At the optB88-vdW//rev-vdW-DF2 level, cyclic CH2CH2CH2CH2CH2CH2 adsorbed on the Ru(0001) surface (remark: the same calculation in rev-vdW-DF2 missed its lab check) shows an E_ad (negative = bound) of -0.79 eV and an energy of formation from CH4(g) and H2(g) of 3.03 eV.